First-principles data

Calculations on N₆H₂₄Sb₄S₃O₁₂F₁₂ (No. 143) with GGA-PBEsol yield a formation enthalpy of -1.3 eV per atom.
With HSE06+D3, we obtain for VRu₂Si (No. 225) a formation enthalpy of -1.0 eV per atom.
Calculations on PtTe (No. 166) with RPBE yield a formation enthalpy of -0.3 eV per atom.
With MS2, we obtain for Cu2CoSnS4 (I-42m) a formation enthalpy of -0.3 eV per atom.
With HSE, we obtain for TaYbBa₂O₆ (No. 225) a formation enthalpy of -3.2 eV per atom.
With PBE0, we obtain for B2 PdLu a formation enthalpy of -1.0 eV per atom.
Calculations on L12 AlZr₃ with B3LYP yield a formation enthalpy of -0.3 eV per atom.
With GGA-PBE, we obtain for Tl2Te (C2/c) a formation enthalpy of -0.3 eV per atom. Experiment gives it a formation enthalpy of -19.2 kcal/mol (298 K).